When the etch step (*N)2(*NH)SiCl + HCl(g) + H2O(g) → (*N)(*NH)SiCl2 + *NH + H2O(g) (HCl breaking the Si-N back bond (to *N), with H2O as the proton's relay) on β-Si₃N₄(0001) with a mixed termination of 6.0 NH₂ nm⁻² and 6.0 NH nm⁻² (1.50 nm² slab model) is calculated with HSE06-D3(BJ)//r2SCAN+rVV10 with a ωB97M-V cluster correction (remark: not checked against measurements; a proton is already shared or passed in the adsorbed state), the co-adsorption energy of both molecules before reaction (negative if bound) is -1.68 eV.
When an O vacancy with added 2 F near the interface of SiO2 on the polar faces of 4H-SiC (0.7 Å from interface 2 on the amorphous SiO₂ side, C-face (0001̄) 4H-SiC/SiO₂ interface) is calculated with HSE (remark: one site in one model; shallow levels aren't counted; its depth differs with its charge), the stable charge with the Fermi level at the VBM of 4H-SiC is 0.00 e and the stable charge with the Fermi level at the CBM of 4H-SiC is -2 e.
We ran PBEsol ΔSCF on r2SCAN geometries on the F_O–N_O center in cubic scandium oxide (charge 0, atom: F with 4 Sc at 2.15 to 2.33 Å and 4 O at 2.71 to 2.76 Å, part of the defect) (remark: such values missed their lab check, which had only other elements) and found that its core-level F 1s binding-energy shift (relative to F on O's site at charge +1) is -0.37 eV.
When the aqueous conversion of [ReO3(C6H5O2)(H2O)] (distorted octahedral, singlet, ligand bound by 1 phenolic O and 1 phenolic OH, protonated at coordinated phenolic O) to [ReO2(C6H4O2)(OH)(H2O)] (octahedral, singlet, ligand bound by 2 phenolic O) (balanced by liquid water; ligand, in any protonation state: catecholate) is calculated with LC-ωPBE-D3(BJ)/SMD//B3LYP-D4 with no outer waters (remark: not checked against measurements), the standard Gibbs energy change at 25 °C is 8.5 kJ/mol.
We ran DD-PBE0 on HSE06 geometries on the Fe_Ga–In_Ga center in β-gallium oxide (space group C2/m) (charge 0, spin 5/2, on the Ga site with 6 O at a mean 2.00 Å and the Ga site with 6 O at a mean 2.00 Å, about C1 symmetry, nucleus: O with 3 Ga at 1.86 to 2.09 Å and 1 Fe at 2.07 Å, 2.07 Å from the atom with the most spin) and found that its isotropic ¹⁷O hyperfine coupling a is -9.89 MHz, its axial ¹⁷O hyperfine coupling b (A∥ = a + 2b) is -2.96 MHz, its quadrupole coupling eQVzz/h of ¹⁷O is -2.71 MHz and its net spin on the atom (in its Voronoi cell) is 0.084 electrons.
When hydrogen interstitial (H_i) in amorphous In-Ti oxide with In:Ti = 5:1 (averaged across sites) is calculated with HISS (remark: a learned potential made the glass; not checked against measurements; only 6 of 18 sites gave a value), the lowest single-hop barrier (charge -1, from H on metal to a hydroxyl) is 1.17 eV.
We ran r²SCAN on the Ga_In–N_O center in bixbyite indium oxide (global-minimum configuration found for each charge state) (remark: not checked against measurements) and found that its lowest principal value of the elastic dipole (positive if it expands the crystal) (charge -1, Fermi level at the valence band top) is -6.4 eV, its middle principal value of the elastic dipole (positive if it expands the crystal) (charge -1, Fermi level at the valence band top) is -5.5 eV and its highest principal value of the elastic dipole (positive if it expands the crystal) (charge -1, Fermi level at the valence band top) is -4.4 eV.
When Ta at the Σ13 (431)[1̄11] STGB in fcc Cu (1 solute atom per 0.98 nm²) is calculated with r²SCAN (remark: only its sign was checked against measurements), the Rice-Wang change in the work of separation per solute atom (negative if embrittling) (solute at its most stable site on either fracture surface) is 0.32 eV and the change in the work of separation per area (solute at its most stable site on either fracture surface) is 0.05 J/m².
We ran r2SCAN on HSE06 geometries on F on O's site next to Nb on Hf's site in monoclinic HfO2 (space group P21/c) (charge +1, spin 1/2, on the O site with 3 Hf at a mean 2.08 Å, about C1 symmetry, nucleus: O with 1 Nb at 2.08 Å and 3 Hf at 2.17 to 2.28 Å, 2.08 Å from the atom with the most spin) and found that its quadrupole coupling eQVzz/h of ¹⁷O is -1.60 MHz and its net spin on the atom (in its Voronoi cell) is 0.032 electrons.
When solid Cr(C10H10)(CO)3 (C10H10 has SMILES CC1=Cc2ccccc2C1) (crystal of discrete molecules, P212121, 4 f.u. per primitive cell) is calculated with rev-vdW-DF2, the mean Cr-C bond length is 2.100 Å, the shortest intermolecular O-H contact is 2.39 Å, the shortest intermolecular C-H contact is 2.67 Å, the shortest intermolecular H-H contact is 2.26 Å and the shortest intermolecular Cr-O contact is 4.35 Å.
We ran r²SCAN on Be on Ga's site next to interstitial Be in wurtzite GaN (space group P63mc) (charge +1, Cs symmetry, local vibrational mode: the 3rd highest of 10) (remark: may lie within the host's longitudinal optical band) and found that its isotope shift of the harmonic wavenumber (¹⁵N in place of ¹⁴N at an N 1.59 Å from the defect's Be) is -5.5 cm-1.
When interstitial Cd in NiSi2 (space group Fm-3m) is calculated with RPBE on r2SCAN geometries (remark: not checked against measurements; it pushes an atom of Si off its site), the solution energy (against bulk Cd) is 4.35 eV.
We ran PBEsol on r2SCAN geometries on vacancy-assisted iron migration in trigonal divanadium nitride (space group P3̄1m) (substituting for V, as a complex with a vacant V site) and found that its magnetic moment of Fe (at the transition state) is 0 μB.
We ran rev-vdW-DF2 on the Sb-on-B substitutional defect paired with a neighbouring H adatom in unsupported monolayer h-BN (remark: depends on the cell's size; not checked against measurements) and found that its binding energy (positive if they attract) (between neutral defects) is 1.90 eV.
We ran LAK on r2SCAN geometries on an O atom (bonded to 2 Ga and 1 Zn; 3.75 Å from the defect) at interstitial H (charge +1; as a hydroxyl; nearest metals Ga at 2.5 Å, Zn at 2.5 Å, Zn at 2.8 Å, Ga at 3.0 Å and Zn at 3.3 Å) in amorphous gallium-zinc oxide (1:2 Ga:Zn) (remark: such values missed their lab check; a learned potential made the glass; includes a lasting rearrangement of the glass) and found that its quadrupole coupling C_Q of ¹⁷O is 5.25 MHz.
When the reaction O(surface) + Br2(g) → 2 Br(surface) + 1/2 O2(g) on bromine-modified α-Al₂O₃(0001) (2.9 O/nm² of the bare surface replaced, each by 2 Br) (A = 1.37 nm² per surface cell) is calculated with HSE06//r2SCAN+rVV10 (remark: not checked against measurements; a rebuilt layer, which a real surface needn't reach), the mean reaction energy (from zero up to this coverage) is -0.01 eV.
When the etch step SF4(g) → F (on 1 Zn) + SF3 (on 1 S and 1 Zn) (SF4 breaking its S-F bond) on zb-ZnS(110), bare (A = 1.22 nm² per surface cell) is calculated with transition-state theory on rev-vdW-DF2//r2SCAN+rVV10 (remark: not checked against measurements), the log10 of the rate of crossing the barrier in s⁻¹ (from the gas at 1 Torr, per free site, 25 °C) is -9.6, the log10 of the rate of crossing the barrier in s⁻¹ (from the gas at 1 Torr, per free site, 250 °C) is -5.0, the log10 of the rate of crossing the barrier in s⁻¹ (from the gas at 1 Torr, per free site, 600 °C) is -2.3, the log10 of the rate constant of crossing the barrier in s⁻¹ (from the adsorbed state, 25 °C) is -7.0, the log10 of the rate constant of crossing the barrier in s⁻¹ (from the adsorbed state, 250 °C) is 1.3 and the log10 of the rate constant of crossing the barrier in s⁻¹ (from the adsorbed state, 600 °C) is 5.7.
We ran rev-vdW-DF2 on the reaction Ni(iPr-amd)2* → Ni(CH3CH(CH3)NC(CH2)NCH(CH3)CH3)(iPr-amd)* + H* on Ni/Si-terminated NiSi(111) precovered with 3.9 CH3 per nm² (1.54 nm² cell, iPr-amd: N,N'-diisopropylacetamidinate) (remark: this method missed its lab check on clean surfaces' barriers; the surface itself rearranges; the layer rearranges into a higher form than its reference, and a lower one may exist; the clean surface was searched harder than the layer; it binds differently on the clean surface) and found that its energy of the transition state less that on the clean surface, both relative to the gas is 2.82 eV.
When one N2 molecule in amorphous HfAl₂O₅ network is calculated with rev-vdW-DF2 on r2SCAN+rVV10 geometries (remark: not checked against measurements; a learned potential made the glass; for the intact gas, which may also react with the glass; in some cells counted from a lower form of the glass), the solution energy at the lowest site (from the free gas, negative if bound, median over 5 cells) is 0.93 eV.
When the aqueous cleavage of the Si-Ge bond of Si(OH)-Ge at a corner of a ten-atom cage cut from silicon and capped with H, as on a (111) face, with Si elsewhere (a cluster model of SiGe) by water (direct pathway with no adduct intermediate, in pure water, 3 extra water molecules treated explicitly) is calculated with ωB97M-V/SMD//B3LYP-D4 (remark: this method missed its lab check; ωB97M-V's barriers for Ge and SiGe are far above those from measured etch rates), the Gibbs energy barrier at 25 °C (largest rise from the reactants or any minimum reached first) is 75.1 kJ/mol and the log10 of the Eyring rate per bond in s⁻¹ (25 °C, in pure water) is -0.4.
When one additional F atom incorporated in an amorphous Ta₄N matrix (in one cell, at the highest saddle of the easiest endless path, with nearby atoms Ta 2.11, Ta 2.15, Ta 2.25, Ta 2.34 Å away) is calculated with r²SCAN (remark: a learned potential made the glass), the Bader charge of F is -0.86 e, the rough partial volume of F is 8.3 Å³ and the largest displacement of a host atom (one of Ta) is 0.46 Å.
When a Ga atom (bonded to 3 O and 1 H; to 4 O without the defect; 1.60 Å from the defect) at an O vacancy holding one H (charge +1; as H on metal; the missing O was bonded to 3 Ga; nearest metals Ga at 1.6 Å, Ga at 2.2 Å, Ga at 2.7 Å, Zn at 3.2 Å and Ga at 3.5 Å) in amorphous gallium-zinc oxide (2:1 Ga:Zn) is calculated with HSE06 on r2SCAN geometries (remark: such values missed their lab check; a learned potential made the glass), the quadrupole coupling C_Q of ⁷¹Ga is 21.8 MHz.
When gaseous Se(SiMe3)F (name: fluoro(trimethylsilyl)selenium) is calculated with G0W0@ωB97X-D3(BJ)//ωB97X-D3(BJ), the binding energy of occupied level 7 (counted from the highest, with levels of like energy grouped) is 14.8 eV, the binding energy of occupied level 8 (counted from the highest, with levels of like energy grouped) is 14.8 eV, the binding energy of occupied level 9 (counted from the highest, with levels of like energy grouped) is 15.1 eV, the binding energy of occupied level 10 (counted from the highest, with levels of like energy grouped) is 15.2 eV and the binding energy of occupied level 11 (counted from the highest, with levels of like energy grouped) is 16.4 eV.
When cleavage of CH₃OH* into CH₃O* + H* on a D0₂₃ ZrAl₃(110) slab terminated by Al is calculated with harmonic transition-state theory on RPBE//rev-vdW-DF2, the log10 of the forward rate constant in s⁻¹ (200 °C) is 9.5, the log10 of the forward rate constant in s⁻¹ (300 °C) is 10.1, the log10 of the forward rate constant in s⁻¹ (400 °C) is 10.5, the log10 of the backward rate constant in s⁻¹ (300 °C, per site at unit coverages) is -0.4 and the log10 of the reaction probability per collision from the gas (300 °C) is -3.5.